Q: What does HSE06//r²SCAN+rVV10 give for initially clean monoclinic HfO2(-111) with 6.9 O atoms per nm² replaced by S (1.31 nm² cell) (remark: a rebuilt layer, which a real surface needn't reach)?
A: The shift of the vacuum level from the unmodified surface (against the potential deep in the slab) is 1.02 eV.